Simulation summary

[HSE06 ΔSCF on r2SCAN geometries] amorphous multicomponent oxide with In, Ga and Zn cations in a mole ratio of 5:1:6, defect-free (remark: such values missed their lab check; a learned potential made the glass): change in the mean O 1s − In 3d binding-energy difference relative to crystalline In2O3, highest of 7 quenched samples = 0.00 eV, 1-standard-deviation spread of the change in the mean oxygen 1s minus indium 3d binding energy difference over 7 quenched samples = 0.04 eV, change in mean BE difference (O 1s minus Zn 2p) relative to crystalline ZnO, 7-sample quench average = -0.43 eV, minimum over 7 quenched samples of the change in the average O 1s minus Zn 2p binding-energy separation relative to crystalline ZnO = -0.55 eV, change in the mean O 1s − Zn 2p binding-energy difference relative to crystalline ZnO, highest of 7 quenched samples = -0.31 eV, 1-standard-deviation spread of the change in the mean oxygen 1s minus zinc 2p binding energy difference over 7 quenched samples = 0.08 eV